{"formula": "Al1 Au1 Ba1 Zn2", "sg": "Imm2", "xc": "r²SCAN", "optical absorption per unit volume of a small spherical particle in water between 400 and 700 nm [μm²/μm³]": 20, "optical absorption per unit volume of a small spherical particle in water between 700 and 1350 nm [μm²/μm³]": 4.2}
{"formula": "Ca1 La2 Pd2", "sg": "P4/mbm", "xc": "r²SCAN", "optical absorption per unit volume of a small spherical particle in water between 400 and 700 nm [μm²/μm³]": 23, "optical absorption per unit volume of a small spherical particle in water between 700 and 1350 nm [μm²/μm³]": 6.4}
{"formula": "Mo1 Ru3 V12", "sg": "P4/mmm", "xc": "r²SCAN", "optical absorption per unit volume of a small spherical particle in water between 400 and 700 nm [μm²/μm³]": 9.1, "optical absorption per unit volume of a small spherical particle in water between 700 and 1350 nm [μm²/μm³]": 3.5}
{"formula": "Ir1 Ni1 Si2", "sg": "Pmm2", "xc": "r²SCAN", "optical absorption per unit volume of a small spherical particle in water between 400 and 700 nm [μm²/μm³]": 10, "optical absorption per unit volume of a small spherical particle in water between 700 and 1350 nm [μm²/μm³]": 5.7}
{"formula": "Ba1 Cu3 Te3", "sg": "P63/m", "xc": "r2SCAN+rVV10", "optical absorption per unit volume of a small spherical particle in water between 400 and 700 nm [μm²/μm³]": 4.5, "optical absorption per unit volume of a small spherical particle in water between 700 and 1350 nm [μm²/μm³]": 12}
{"formula": "Ni1 Pd1 Si2 Sr1", "sg": "I-4m2", "xc": "r²SCAN", "optical absorption per unit volume of a small spherical particle in water between 400 and 700 nm [μm²/μm³]": 26, "optical absorption per unit volume of a small spherical particle in water between 700 and 1350 nm [μm²/μm³]": 7.9}
{"formula": "Hg1 Tm1", "sg": "Pm-3m", "xc": "r²SCAN", "optical absorption per unit volume of a small spherical particle in water between 400 and 700 nm [μm²/μm³]": 16, "optical absorption per unit volume of a small spherical particle in water between 700 and 1350 nm [μm²/μm³]": 7.9}
{"formula": "Zr3NiIr2ZnIn2", "sg": "Amm2", "xc": "r²SCAN", "optical absorption per unit volume of a small spherical particle in water between 400 and 700 nm [μm²/μm³]": 12, "optical absorption per unit volume of a small spherical particle in water between 700 and 1350 nm [μm²/μm³]": 4.6}
{"formula": "Ir2 La6 Pt1", "sg": "P-31m", "xc": "r²SCAN", "optical absorption per unit volume of a small spherical particle in water between 400 and 700 nm [μm²/μm³]": 21, "optical absorption per unit volume of a small spherical particle in water between 700 and 1350 nm [μm²/μm³]": 6.1}
{"formula": "In2 P1 Pd6", "sg": "P-62m", "xc": "r²SCAN", "optical absorption per unit volume of a small spherical particle in water between 400 and 700 nm [μm²/μm³]": 19, "optical absorption per unit volume of a small spherical particle in water between 700 and 1350 nm [μm²/μm³]": 6.8}
{"formula": "Co1 Cr1 Ir2", "sg": "Pmm2", "xc": "r²SCAN", "optical absorption per unit volume of a small spherical particle in water between 400 and 700 nm [μm²/μm³]": 8.1, "optical absorption per unit volume of a small spherical particle in water between 700 and 1350 nm [μm²/μm³]": 3.0}
{"formula": "Co1 Ge2 Yb1", "sg": "Cmcm", "xc": "r²SCAN", "optical absorption per unit volume of a small spherical particle in water between 400 and 700 nm [μm²/μm³]": 19, "optical absorption per unit volume of a small spherical particle in water between 700 and 1350 nm [μm²/μm³]": 7.8}